{"formula": "H/GaN(0001)", "case": "neutral Zn atom on Ga's site, H on three top atoms in four, 1.05 nm² cell", "xc": "HSE06-D3(BJ)//r2SCAN+rVV10", "remark": "r2SCAN+rVV10 missed its lab check; its electronic state is in doubt; the polar slab has an unscreened field", "segregation energy from the fifth to the third atomic layer (negative if favorable) [eV]": 0.01}